Q: What does r2SCAN+rVV10 give for the reaction Sn-O + CH3OH → Sn-OCH3 + H-O of one molecule with one Sn-O bond in glassy SnO2 (post-reaction configuration for one typical 2.28 Å bond, original first shell of the attacked Sn: 6 O, of the leaving O: 3 Sn at 100° and 136° to the bond) (remark: a learned potential made the glass; other bonds change too; the molecule falls apart with no barrier)?
A: The d(Sn–O) between the attacked and leaving atoms is 3.91 Å, the d(Sn–O) between the attacked atom and the O from the molecule is 2.27 Å, the distance between the O of the molecule and the transferred H is 2.65 Å and the distance d(O–H) between the leaving and transferred atoms is 0.98 Å.